Computed values

crystal, space group, method, computed electronic band gap [eV]
Mg3Zn3N4, I213, HSE06 hybrid DFT, 1.86
europium titanium oxide (Eu₄Ti₃O₁₀), I4/mmm, DFT (PBE), 0.00
NaGe₂N₃, Cmc2₁, DD-r2SCANH with spin-orbit coupling, 4.24
lithium lutetium oxide (LiLuO₂), I4₁/amd, PBE0, 6.48
NaBiF4, P3, DD-r2SCANH with spin-orbit coupling, 7.29
lithium scandium sulfide (LiScS₂), Pmmn, r2SCANh, 2.51
NbMoO₂F₄, I4/m, r2SCAN+U, 1.77
MoKrI₃, P6₃/mmc, r2SCAN+rVV10, 1.84